At the DFT-HSE06 level, BaLaY3Si3O13 (P21) shows a largest principal value of the lattice thermal conductivity tensor at room temperature (HSE06) of 1.46 W/mK.